First-principles data

With r2SCAN+rVV10 and r2SCAN, we obtain for In2Se3 in I41md a strongest infrared line of 163 cm-1, a strongest infrared line's intensity of 256 km/mol, a total infrared intensity of 730 km/mol and a highest polar longitudinal frequency of 255 cm-1.
Calculations on BaTi(AsO4)2 in C2/m, no. 12 with r2SCAN yield a strongest infrared line of 735 cm-1, a strongest infrared line's intensity of 2383 km/mol, a total infrared intensity of 12194 km/mol and a highest polar longitudinal frequency of 962 cm-1.
Calculations on Y2V2O7 in P-1, no. 2 with r2SCAN+U and HSE06 yield a strongest infrared line of 561 cm-1, a strongest infrared line's intensity of 2284 km/mol, a total infrared intensity of 13696 km/mol and a highest polar longitudinal frequency of 888 cm-1.
Calculations on yttrium oxide hydroxide nitrate in P21, no. 4 with r2SCAN yield a strongest infrared line of 3569 cm-1, a strongest infrared line's intensity of 1453 km/mol, a total infrared intensity of 15661 km/mol and a highest polar longitudinal frequency of 3834 cm-1.